Simulation summary

La₂Pt₅Zn₅ in Pmmm by DFT-r2SCAN -> plasma frequency 4.61 eV, rms Fermi velocity 6.02 ×10⁵ m/s, resistivity times mean free path 15.1 ×10⁻¹⁶ Ω m², lowest plasma frequency 3.50 eV, highest plasma frequency 5.85 eV, resistivity times mean free path along best axis 9.87 ×10⁻¹⁶ Ω m²
ordered Sr₀.₅Ca₀.₅Ni₂Si in P6̄m2 by DFT-r2SCAN -> plasma frequency 5.29 eV, rms Fermi velocity 5.84 ×10⁵ m/s, resistivity times mean free path 11.0 ×10⁻¹⁶ Ω m², lowest plasma frequency 1.71 eV, highest plasma frequency 6.37 eV, resistivity times mean free path along best axis 7.74 ×10⁻¹⁶ Ω m²
WNi₂Pt in Pnma by DFT-r2SCAN -> plasma frequency 3.49 eV, rms Fermi velocity 3.24 ×10⁵ m/s, resistivity times mean free path 14.4 ×10⁻¹⁶ Ω m², lowest plasma frequency 2.27 eV, highest plasma frequency 4.75 eV, resistivity times mean free path along best axis 7.89 ×10⁻¹⁶ Ω m²
YScSe₂ in R3̄m by DFT-r2SCAN -> plasma frequency 5.72 eV, rms Fermi velocity 7.06 ×10⁵ m/s, resistivity times mean free path 11.1 ×10⁻¹⁶ Ω m², lowest plasma frequency 5.69 eV, highest plasma frequency 5.78 eV, resistivity times mean free path along best axis 11.0 ×10⁻¹⁶ Ω m²
TiTa₂Nb₃ in C2/m by DFT-r2SCAN -> plasma frequency 4.78 eV, rms Fermi velocity 3.25 ×10⁵ m/s, resistivity times mean free path 7.76 ×10⁻¹⁶ Ω m², lowest plasma frequency 4.43 eV, highest plasma frequency 5.20 eV, resistivity times mean free path along best axis 7.04 ×10⁻¹⁶ Ω m²
ScW₆Mo₅ in Immm by DFT-r2SCAN -> plasma frequency 5.62 eV, rms Fermi velocity 6.12 ×10⁵ m/s, resistivity times mean free path 10.3 ×10⁻¹⁶ Ω m², lowest plasma frequency 5.48 eV, highest plasma frequency 5.79 eV, resistivity times mean free path along best axis 9.79 ×10⁻¹⁶ Ω m²
Hf2ZrNi2Pd2As4 in Pm by DFT-r2SCAN -> plasma frequency 0.96 eV, rms Fermi velocity 2.49 ×10⁵ m/s, resistivity times mean free path 143 ×10⁻¹⁶ Ω m², lowest plasma frequency 0.68 eV, highest plasma frequency 1.12 eV, resistivity times mean free path along best axis 98.7 ×10⁻¹⁶ Ω m²
Hf₃NiPd₂GaAl₂ in Amm2 by DFT-r2SCAN -> plasma frequency 3.07 eV, rms Fermi velocity 5.04 ×10⁵ m/s, resistivity times mean free path 26.7 ×10⁻¹⁶ Ω m², lowest plasma frequency 0.97 eV, highest plasma frequency 5.12 eV, resistivity times mean free path along best axis 9.66 ×10⁻¹⁶ Ω m²
Ba₂Zn₅Ge in Cmcm by DFT-r2SCAN -> plasma frequency 2.36 eV, rms Fermi velocity 3.01 ×10⁵ m/s, resistivity times mean free path 30.6 ×10⁻¹⁶ Ω m², lowest plasma frequency 2.00 eV, highest plasma frequency 2.91 eV, resistivity times mean free path along best axis 21.1 ×10⁻¹⁶ Ω m²
Ca₂Au₃Ga₄Ge in P4̄m2 by DFT-r2SCAN -> plasma frequency 5.22 eV, rms Fermi velocity 7.54 ×10⁵ m/s, resistivity times mean free path 14.1 ×10⁻¹⁶ Ω m², lowest plasma frequency 4.03 eV, highest plasma frequency 5.73 eV, resistivity times mean free path along best axis 11.9 ×10⁻¹⁶ Ω m²
Pd₃Zn₅ in Fmmm by DFT-r2SCAN -> plasma frequency 6.90 eV, rms Fermi velocity 8.50 ×10⁵ m/s, resistivity times mean free path 9.71 ×10⁻¹⁶ Ω m², lowest plasma frequency 5.89 eV, highest plasma frequency 8.08 eV, resistivity times mean free path along best axis 7.49 ×10⁻¹⁶ Ω m²
MgZn11Ga in C2/m by DFT-r2SCAN -> plasma frequency 6.50 eV, rms Fermi velocity 10.0 ×10⁵ m/s, resistivity times mean free path 12.3 ×10⁻¹⁶ Ω m², lowest plasma frequency 6.10 eV, highest plasma frequency 7.20 eV, resistivity times mean free path along best axis 10.8 ×10⁻¹⁶ Ω m²